Simulation summary

CdAg₂GeS₄ (Pna2₁), Pb_Ge defect, 1 in 4; PBEsol; substitutional energy 1.15 eV